DFT results

Formula  Space group  Theory  Remark  Energy relative to the P-43m structure [meV/atom]
BeZn3S4  R3m  ωB97X  doubtful: it includes the strain energy of another functional's geometry  -275.2